## an O vacancy in amorphous InGaZnO4 of low density (5.24 g/cm³), 168-atom sample no. 3
HISS results
remark: a learned potential made the glass; not checked against measurements; corrected for the glass's own relaxation
transition level below conduction band (+2/0, between each charge's most stable site): 0.18 eV

## oxygen vacancy in amorphous mixed Sn–Zn oxide, metal ratio Sn:Zn = 1:2, O site with 1 Sn + 3 Zn neighbours, averaged over 6 sites
HSE06 hybrid DFT results
remark: a learned potential made the glass; not checked against measurements; the RPA puts such levels lower in energy; some of its traps are shallow in r2SCAN, and may ionise in a larger cell
transition level below conduction band (+2/0): -0.04 eV
transition level below conduction band (+2/0, after any downhill hop at each charge): -0.18 eV
transition level below conduction band (+2/0, with both charges kept at one site): 0.10 eV